| formula | symmetry | case | theory | remark | result | experiment |
|---|---|---|---|---|---|---|
| (NO2)H4F5 | C2 | - | optB86b-vdW | - | ΔHf -1.23 eV atom⁻¹ | - |
| Zr2N2ICl | R3m | - | DD-r2SCANH with spin-orbit coupling | - | calculated energy gap 1.51 eV | - |
| KCuSe | P63/mmc, no. 194 | - | an independent-particle absorption spectrum (r2SCAN+rVV10, shifted to HSE06's gap) | - | double refraction for 589 nm light 0.612; RI at 589 nm 2.54; calculated absorption onset relative to the band gap 0.00 eV | - |
| LaPt2Sn2 | P4/nmm, no. 129 | - | r²SCAN | - | density 11.19 g cm⁻³; E_hull (compound itself excluded from the hull) 15 meV atom⁻¹; atomisation energy per atom 5.34 eV atom⁻¹; density of states at the Fermi energy 0.53 per eV per atom | - |
| Cu2CrSnS4 | I-42m, no. 121 | - | r2SCAN+rVV10 | - | site magnetic moment (max.) 3.24 μB; magnetization 0.00 T; energy change from FM to the most stable non-FM ordering -14 meV per magnetic atom | - |
| FeGaAs2 | I-42d, no. 122 | - | r²SCAN | - | ΔHf -0.11 eV atom⁻¹ | - |
| Ho3Rh2Ge3 | Cmcm, no. 63 | - | r2SCAN+rVV10 | - | mean atomic volume 19.4 Å^3/atom | - |
| AgSbP2Se6 | R-3, no. 148 | - | r2SCAN, of the electrons alone, at long wavelengths | - | index of refraction 2.945; optical anisotropy Δn 0.917 | - |
| Li3Hg | Fm-3m | - | r²SCAN | - | width of the hyperbolic energy window 0.00 eV; C* 6; L* 96; a* (+ red, − green) -2; CIE 1976 colour parameter b* 5; minimum plasma energy over polarizations 6.80 eV | - |
| CuSi4P3 | R3m | - | HSE06 | - | magnetic moment per atom 0.00 μ_B/atom | - |
| Ti2Al3 | Fdd2, no. 43 | - | PBEsol with the coupling to phonons | - | electronic heat capacity coefficient γel 7.59 mJ/(mol K²) | - |
| Li2Be2SbAs | P-4m2, no. 115 | - | HSE06 | - | calculated energy gap 1.77 eV | - |
| Cd8Te7Cl2 | Cm | - | r2SCAN+rVV10, averaged at 300 K | - | mean hole effective mass mh* 0.72 m_0 | - |
| PbGe2Br3Cl3 | P1, no. 1 | - | optB86b-vdW | - | ΔHf -0.88 eV atom⁻¹ | - |
| K2GeSiSe4 | I-42m | - | HSE06 | - | calculated smallest direct band-gap energy Eg,dir 2.43 eV | - |
| NaPdGa | Pnma, no. 62 | - | r²SCAN | - | density 5.89 g cm⁻³; E_hull (compound itself excluded from the hull) 31 meV atom⁻¹; atomisation energy per atom 3.10 eV atom⁻¹; density of states at the Fermi energy 0.33 per eV per atom | - |
| ScGeSi | Cmcm, no. 63 | - | r²SCAN | - | flat-surface absorptance averaged over the solar spectrum 37 %; −ε′/ε″ (633 nm) 0.18; 633 nm reflectivity 57 %; T_vis (daylight, 10 nm thick film) 24 %; polarization contrast in reflectance at 633 nm 9 points; mean imaginary relative permittivity ε″ due to interband transitions in the 800–2500 nm range 36.0 | - |
| LiMg2Ga | Fm-3m | wavelength: 250, thickness: 10 | PBE | - | minimum plasma energy over polarizations 4.49 eV; 250 nm reflectivity 83 %; −ε′/ε″ (250 nm) 3.80; L* 92; a* (+ red, − green) -1; CIE 1976 colour parameter b* -2 | - |
| ScBe2C2 | P-3m1, no. 164 | - | r²SCAN | - | intrinsic resistivity at 300 K 11.4 micro-ohm cm | - |
| Si2O3F2 | P213, no. 198 | - | r2SCAN+rVV10 | - | magnetic moment per atom 0.00 μ_B/atom | - |
| CsFeI4 | I-4, no. 82 | - | r²SCAN | - | calculated energy gap 1.55 eV | - |
| ordered In0.2Al0.8Sb | Imm2, no. 44 | - | r2SCAN+rVV10 | - | calculated Kane energy parameter of the lowest vertical band-to-band transition 0.08 eV; calculated absorption onset relative to the band gap 0.42 eV | - |
| Ti2MoRu | Fm-3m, no. 225 | - | r2SCAN, for the best-conducting or the mean polarisation | - | Epl of the lowest plasmon mode (best-conducting or average polarization) 10.85 eV | - |
| NbO2F | P21, no. 4 | - | r2SCAN+rVV10 | - | magnetic moment per atom 0.00 μ_B/atom | - |
| NaScF3 | Cmcm, no. 63 | - | r2SCAN+rVV10 | - | magnetic moment per atom 0.00 μ_B/atom | - |
| Ba2GaSi3 | P-6m2, no. 187 | - | PBEsol | - | ΔHf -0.47 eV atom⁻¹ | - |
| RbIrTe2 | R-3m, no. 166 | - | r2SCAN+rVV10 | - | ΔHf -0.61 eV atom⁻¹ | - |
| KLaO2 | R-3m, no. 166 | - | HSE06 | without LO-TO splitting | highest-frequency Γ mode without LO–TO splitting 426 cm-1 | - |
| LiCaCu2Sb2 | P-3m1, no. 164 | - | r²SCAN | - | calculated energy gap 0.00 eV | - |
| CaAcRh4 | F-43m, no. 216 | - | anisotropic Eliashberg theory in PBEsol | - | critical temperature within the anisotropic Migdal–Eliashberg formalism 1.0 K | - |
| sudburyite (PdSb) | - | - | r²SCAN | - | density 9.19 g cm⁻³; E_hull (compound itself excluded from the hull) -33 meV atom⁻¹; atomisation energy per atom 3.75 eV atom⁻¹; density of states at the Fermi energy 0.41 per eV per atom | density 9.41 g/cm³ (sudburyite, calculated from X-ray cell) |
| delafossite CuScO2 | R-3m | - | r2SCAN+rVV10 | - | density 4.63 g cm⁻³; E_hull (compound itself excluded from the hull) 25 meV atom⁻¹; atomisation energy per atom 6.13 eV atom⁻¹ | - |